Calculated properties

At the DFT (PBEsol) level, the Sc-Hf-Ti compound ScHf3Ti2 (space group P-62m, #189) shows an atomic volume of 20 Å3/atom.